- RuCl(CO)3/RuAl(110) with mixed Al/Ru termination: rev-vdW-DF2 shortest bond from adsorbate Ru to surface Al 2.53 Å, shortest bond from adsorbate Ru to surface Ru 2.71 Å, shortest bond from adsorbate C to surface Ru 1.97 Å, shortest bond from adsorbate C to surface Al 2.29 Å, shortest bond from adsorbate O to surface Ru 2.28 Å, shortest bond from adsorbate Cl to surface Ru 2.50 Å